According to r2SCAN+rVV10, the reaction HfCpCl3 → Hf(C5H5)Cl2* + Cl* (HfCpCl3 = trichloro(cyclopentadienyl)hafnium) on disordered RuO₂/Ru(0001) with 3.8 OH nm⁻², a stand-in for ruthenium's native oxide (1.57 nm² of surface per supercell) (remark: an unconfirmed saddle; one patch of a glass that a learned potential made) has a Hf-Cl distance at the transition state (a bond that the reaction breaks) of 2.66 Å and a lower bound on the transition state's imaginary frequency of 50 cm-1.